Task: estimate the DFT (PBEsol) result for triclinic Zn2SSe (P1).
Answer: calculated largest gap near E_F 1.557 eV and calculated HOMO-LUMO energy gap ΔE_HL 1.557 eV

Task: estimate the PET-OMat-S (machine-learned potential) result for the (010) face of orthorhombic Sc2ZrNiAu2Al3 (Amm2) (film thickness 12.5 Å).
Answer: surface energy 1.45 J m-2

Q: What does DFT (PBEsol) give for the (110) face of monoclinic Tl2ReCl2Br4 (C2/m) (film thickness 23.0 Å) (remark: not the ground state)?
A: The calculated VBM–CBM gap is 0.40 eV.

Task: estimate the DFT (r2SCAN) result for the (010) face of orthorhombic Lu3Ru2Ge3 (Cmcm) (film thickness 10.5 Å).
Answer: density of electronic states g(E) within roughly 0.2 eV on either side of the Fermi level 0.465 states/eV per atom

Q: What does DFT (PBEsol) give for Au substituting for Pd in tetragonal CaPdPtGe2 (I-4m2) (sublattice concentration 1/5)?
A: The substitution energy E_sub is 0.80 eV.

Task: estimate the hybrid DFT (HSE06) result for Ge substituting for Ga (site 1 of 4) in monoclinic In4Ga4PSb7 (Pm) (sublattice concentration 1/8) (remark: doubtful: it includes the strain energy of another functional's geometry).
Answer: substitution energy E_sub 1.31 eV

Task: estimate the DFT (r2SCAN) result for a neutral Ti-on-In antisite in Ti4ZnInO2 (P-6m2) (32-atom cell).
Answer: average outward movement of the atoms coordinating the defect site -0.005 Å and greatest distance moved by any host atom 0.088 Å

Q: What does TM give for a neutral Ti vacancy (site 3 of 3) in monoclinic HfTi3C2Si2 (Pm) (32 atoms per supercell, pure elements as reference) (remark: doubtful: it includes the strain energy of another functional's geometry)?
A: The formation energy is 4.78 eV.

Q: What does hybrid DFT (HSE06) give for the (010) face of monoclinic Cs2BaCd2Te4 (C2/m) (film thickness 7.1 Å)?
A: The calculated min. direct gap is 1.044 eV.

Task: estimate the DFT (PBEsol) result for Te substituting for Se (next to 1 Nb and 2 Se) in a sheet of NbSe5 (1 in 30).
Answer: density of electronic states g(E) within roughly 0.4 eV on either side of the Fermi level 0.308 states/eV per atom

Task: estimate the HSE06@PBE result for a neutral Ca vacancy in cotunnite-type calcium hydride (24-atom simulation cell).
Answer: calculated largest gap near E_F 3.520 eV and calculated HOMO-LUMO energy gap ΔE_HL 3.520 eV

Q: What does WC give for a neutral W vacancy in Y3WO7 (C2221) (44-atom cell, from the pure elements) (remark: doubtful: it includes the strain energy of another functional's geometry)?
A: The formation energy is 5.72 eV.

Task: estimate the MACE-MPA-0 (machine-learned potential) result for neutral antisite Zn on the Fe sublattice (site 2 of 3) in tetragonal Fe3ZnAl4 (P4/mmm) (32 atoms per supercell, pure elements as reference).
Answer: formation energy 0.25 eV

Q: What does DFT (PBEsol) give for cubic IrSn2 (Fm-3m)?
A: The density of electronic states g(E) within roughly 0.4 eV on either side of the Fermi level is 0.441 states/eV per atom.

Q: What does r²SCAN+SOC give for trigonal La2PbI2 (P-3m1)?
A: The calculated HOMO-LUMO energy gap ΔE_HL is 0.139 eV.

Task: estimate the MEAM (force field) result for the (11-20) surface of Fe3Co2Ni2 (R3m) (3.7 Å film).
Answer: surface energy 2.19 J m-2